Simulation summary

Fe_i in amorphous InGaZnO$_4$, Fermi level in the centre of the gap | DD-PBE0 on r2SCAN geometries (remark: not checked against measurements; a learned potential made the glass) | equilibrium charge state: 3 e
Ni2Al3 [P-3m1], randomly placed F atoms on Ni sites, 6.0 per 100 lattice sites, or 15% of the Ni sites, atoms at rest, averaged over directions | r2SCAN + Kubo-Greenwood on PBEsol geometries (remark: many defects may have changed form on relaxing) | residual resistivity ρ$_0$: 129 uOhm cm | residual electrical resistivity normalized by defect concentration: 22 μΩ cm per % of sites
amorphous oxide with a metal composition of In:Ga:Zn = 2:1:2, Ga atom (bonded to 4 O; to 5 O without the defect; 3.55 Å from the defect) at an O vacancy (charge +2; the missing O was bonded to 2 In and 1 Zn; nearest metals In at 1.7 Å, In at 2.4 Å, Zn at 2.8 Å, Ga at 3.1 Å and Zn at 3.5 Å) | r²SCAN (remark: not checked against measurements; a learned potential made the glass; without the cell's charged background, about 0.2 eV higher per unit of positive charge; with the core hole its sign may differ) | Ga 1s BE shift (initial state only) vs. mean Ga BE of the defect-free film: 0.21 eV | initial-state Ga 1s core-level binding energy shift relative to the same atom in the defect-free structure: 0.11 eV
AlH(CH3)2 adsorbed on Al/Ni-terminated NiAl(110) precovered with 3.0 Me-amd per nm², 1.64 nm² cell, Me-amd: N,N'-dimethylacetamidinate | r2SCAN+rVV10//rev-vdW-DF2 (remark: the same calculation in rev-vdW-DF2 missed its lab check on clean surfaces; the clean surface's cell may differ in width) | E$_{ads}$ − E$_{ads}$(clean surface), positive if weaker: 0.66 eV
amorphous SiOCN with 11% H (modelled as Si40O40N18C10H14), reaction Si-O + CH3OH → Si-OCH3 + H-O of one molecule with one Si-O bond, at one 1.63 Å bond picked for a low transition state, with the attacked Si bonded to 4 O, and the leaving O to 2 Si at an angle of 156° to the bond, before the molecule comes | r2SCAN+rVV10 (remark: the glass is a bond-switching model) | Bader atomic charge Q of the attacked silicon centre: 3.26 e | Bader charge on the leaving O atom: -1.63 e
chlorinated α-Al$_2$O$_3$(0001) surface with 5.1 nm⁻² terminal Cl and 5.1 nm⁻² bridging OH, adsorbed product of the step O-H* + ZnEt2 → O-ZnEt* + C2H6, surface concentration Γ = 0.73 nm⁻² | r2SCAN on r2SCAN+rVV10 geometries (remark: the product may have lower forms) | vacuum level with the adsorbate relative to that of the adsorbate-free surface: -0.23 eV
β-Ga2O3 [C2/m], C on O's site next to a vacancy of O, on the O site with 4 Ga neighbours at a mean 2.01 Å and the O site with 3 Ga neighbours at a mean 1.87 Å, net spin 1 μB at charge +3 and 0 μB at charge +2 | r2SCAN + one-dimensional multiphonon theory with HSE06 coupling (remark: one charge is never the lowest (negative U); the pair isn't bound at some charges; other routes probably dominate; depends on where the coupling is taken; such values missed their lab check badly, and real capture can be far faster) | direct MPE electron capture cross section at 300 K (initial charge +3): 5e-19 cm²
orthorhombic (Pca2_1) ZrO$_2$(111) ferroelectric capacitor with Ru(0001) electrodes at zero bias, 6 cation planes thick, hcp Ru strained to fit the film, abrupt single-domain model, polarization counted from cubic fluorite, with 1/2 N added for each outermost cation at its top interface | r2SCAN+rVV10 (remark: not checked against measurements) | difference in average electron barrier height of the two interfaces (polarization up minus down): -0.03 eV | [E(P↑) − E(P↓)]/A: -0.45 J m-2 | V$_{TE}$ at which both polarities are equally favorable in energy (first-order estimate): 0.64 V
cleavage of the Si-N bond in Si(NH$_2$)$_2$(OH)-NHSiH$_3$ (a Si3N4 model cluster) by aqueous F⁻, extra explicit waters: 2, etchant: 1 M, mechanism: associative | LC-ωPBE-D3(BJ)/SMD//B3LYP-D4 (remark: this method missed its lab check; ωB97M-V's Si-N barriers are far below those from measured etch rates) | overall free-energy barrier ΔG‡ (25 °C, largest climb from the reactants or any earlier minimum): 68.1 kJ mol⁻¹ | log10 k (Eyring, per bond, k in s⁻¹, 25 °C, 1 M etchant): 0.9
CaF2 [Fm-3m], O on F's site next to O on F's site, charge +1, D2h symmetry, local vibrational mode: the 2nd highest of 2 | r²SCAN (remark: may lie within the host's longitudinal optical band) | ω$_{harm}$: 457 cm⁻¹ | ω$_{harm}$ (¹⁸O substituted for ¹⁶O at both defect O atoms): 445 cm⁻¹
HfZrO4 [Pc], N on O's site next to Ta on Hf's site, polar orthorhombic phase, Hf and Zr in alternate (001) planes, charge -1, spin 1/2, on the O site with 2 Hf and 2 Zr at a mean 2.19 Å, about C1 symmetry, nucleus: N with 1 Ta at 2.03 Å, 2 Zr at 2.09 to 2.19 Å and 1 Hf at 2.21 Å, part of the defect, 2.03 Å from the atom with the most spin | DD-PBE0 on HSE06 geometries | isotropic part of the nitrogen-14 hyperfine tensor: -2.14 MHz | ¹⁴N anisotropic hyperfine constant b (A∥ = a + 2b): 1.05 MHz | ¹⁴N nuclear quadrupole coupling constant: 0.86 MHz | integrated spin magnetization in the atom's Voronoi volume: 0.018 electrons
a bilayer of SnSSe (S-Sn-Se from the bottom) on ZrS2 sliding from AbC AcB to AbC BaC stacking, sites lettered from the bottom, anions in capitals, strained to a common lattice | LDA (remark: not checked against measurements) | lattice parameter: 3.650 Å | electrostatic potential step change (top − bottom, in vacuum): -93.9 mV | magnitude of ΔP_2D/2 on switching (out-of-plane dipole per unit area): 0.416 pC/m | sliding energy barrier from AbC AcB stacking: 23.89 meV per unit cell | sliding barrier normalized by interface area, out of AbC AcB stacking: 2.071 meV/Å^2 | sliding energy barrier from AbC BaC stacking: 6.84 meV per unit cell
AlN(0001) surface with three F atoms per four surface Al atoms, surface Al atom (bonded to 3 N, and to F of the adsorbate; 4.4 Å below the adsorbate-free surface's top heavy atom) beside reacted CF2 (split into C (on Al and N) and 2 × F (on Al)), surface concentration Γ = 1.00 nm⁻² | r2SCAN ΔSCF on r2SCAN+rVV10 geometries (remark: its lab check passed, but had no case like this; the slab has an unscreened polarization field; the slab's own field lowers the top's lines by roughly 0.55 eV against the substrate's; other products may be lower) | E$_B$(Al 2p3/2) − E$_B$(substrate Al 2p3/2): 0.72 eV | Al 2p3/2 initial-state shift vs. the substrate line: 0.53 eV
TaSi2 [P6222], C40 structure, in tension along [2-1-10], other stresses relaxed | r²SCAN | interatomic distance for the most elongated Si–Si neighbor pair under 12.5% tensile strain: 3.201 Å | interatomic distance for the most elongated Si–Si neighbor pair under 15% tensile strain: 3.290 Å | interatomic distance for the most elongated Si–Si neighbor pair under 17.5% tensile strain: 3.385 Å | interatomic distance for the most elongated Si–Si neighbor pair under 20% tensile strain: 3.487 Å | interatomic distance for the most elongated Si–Si neighbor pair under 22.5% tensile strain: 3.590 Å
SrO-ended tetragonal SrTiO$_3$(001) after HF adsorption at 7.4 per nm² on the bare surface, reaction HF(g) → HF(surface, split or whole), surface area of 1.21 nm² per cell | r2SCAN+rVV10 (remark: not checked against measurements; a rebuilt layer, which a real surface needn't reach) | mean reaction energy between zero coverage and this coverage: -1.90 eV | mean ΔE$_{rxn}$ from 5.0 nm⁻² up to this coverage: -1.65 eV
amorphous oxide with a metal composition of In:Ga:Zn = 3:1:2, O atom (bonded to 1 Ga and 3 Zn; 3.72 Å from the defect) at an O vacancy holding one H (charge -1; as H on metal; the missing O was bonded to 3 In; nearest metals In at 1.9 Å, In at 2.2 Å, In at 2.2 Å, Zn at 3.5 Å and Zn at 3.5 Å) | HSE06 on r2SCAN geometries (remark: such values missed their lab check; a learned potential made the glass; it may ionize in a larger cell; metals trap two of the electrons, and in HSE06 such forms are almost never as stable as charge +1; includes a lasting rearrangement of the glass) | NQCC C_Q for ¹⁷O: 4.00 MHz